Computed values

When the (100) face of Co$_2$Cu$_5$ (No. 12) (12.3 Å thick film) is calculated with PBEsol, the average DOS within approximately ±0.2 eV of the Fermi level is 0.740 states/eV per atom, the spin polarization around the Fermi energy is -52.88 % and the maximum site-projected spin moment is 1.679 μ_B. When the (100) face of AsScY (No. 129) (6.1 Å thick film) is calculated with HSE06, the average DOS within approximately ±0.2 eV of the Fermi level is 0.902 states/eV per atom. When the (110) surface of Ag2Cu3Al8 (Cmmm) (20.5 Å film) is calculated with OFR2, the average DOS within approximately ±0.2 eV of the Fermi level is 0.279 states/eV per atom. When a (10-10) thin film of Co$_5$Fe$_6$Ni (roughly 10 Å in thickness, corresponding to a {211} face of the cubic parent) is calculated with PBEsol, the average DOS within approximately ±0.2 eV of the Fermi level is 0.884 states/eV per atom, the spin polarization around the Fermi energy is -60.33 % and the maximum site-projected spin moment is 2.925 μ_B. We ran r2SCAN on the (001) face of Mo$_2$Si$_6$Ta (No. 12) (9.0 Å thick film) and found that its average DOS within approximately ±0.2 eV of the Fermi level is 0.476 states/eV per atom. We ran HSE06 on the (001) face of AgS$_8$V$_4$ (No. 119) (14.4 Å thick film) and found that its average DOS within approximately ±0.2 eV of the Fermi level is 0.097 states/eV per atom, its spin polarization around the Fermi energy is 17.11 % and its maximum site-projected spin moment is 1.670 μ_B. When the (010) face of Nb$_2$Ta (No. 65) (20.8 Å thick film) is calculated with r2SCAN+SOC, the average DOS within approximately ±0.2 eV of the Fermi level is 1.370 states/eV per atom. When the (001) face of Nb$_3$Ti$_4$ (No. 139) (11.1 Å thick film) is calculated with PBEsol, the average DOS within approximately ±0.2 eV of the Fermi level is 1.600 states/eV per atom. When Ca$_2$Zn$_3$ (No. 127) is calculated with PBEsol (remark: doubtful), the average DOS within approximately ±0.2 eV of the Fermi level is 0.677 states/eV per atom. We ran PBEsol on the (001) face of Ag$_4$Zn$_3$Zr$_2$ (No. 69) (20.1 Å thick film) and found that its average DOS within approximately ±0.2 eV of the Fermi level is 0.542 states/eV per atom. When the (110) face of AgAuSr (No. 62) (4.0 Å thick film) is calculated with HISS, the average DOS within approximately ±0.2 eV of the Fermi level is 0.223 states/eV per atom. We ran r2SCAN+rVV10 on the (10-10) face of Co$_2$Ga$_3$Ti$_3$ (No. 189) (11.4 Å thick film) and found that its average DOS within approximately ±0.2 eV of the Fermi level is 0.686 states/eV per atom.